DFT results

| formula | space group | case | method | result |
|---|---|---|---|---|
| CdLaB5O10 | P2_1/c | - | HSE06 | computed least direct gap 6.52 eV |
| Zn5Ba4As4O3 | C222_1 | - | r²SCAN+rVV10 | volume 21.0 Å³ per atom |
| Al8CO4N4 | P3 | - | r²SCAN | density 3.04 g/cm³; energy above competing phases 7 meV/atom; cohesive energy 6.03 eV/atom |
| MgBa3Si2O8 | P-3m1 | - | r²SCAN | formation energy -3.22 eV per atom |
| Sn5In2Ru8Ta3K2 | P-4m2 | - | r²SCAN+rVV10 | bulk modulus 33 GPa |
| Tc3ThB2 (11-22) | P6/mmm | - | r²SCAN | surface energy 2.26 J/m² |
| InBiBa2S5 (110) | Cmc2_1 | - | r²SCAN+rVV10 | surface energy 0.74 J/m² |
| Cd2SnGeP4 | I-4 | neutral Cd vacancy | r²SCAN | change of the net moment by a vacancy 0.00 μB |
| ZnBeTe2 | I-42d | (102) surface | r²SCAN+rVV10 | surface energy 0.50 J/m² |
| Al3FeZr2 | R-3m | - | r²SCAN | volume 17.0 Å³ per atom |
| Y2O2(O2) | C2/m | - | r²SCAN+rVV10 | bulk modulus 143 GPa |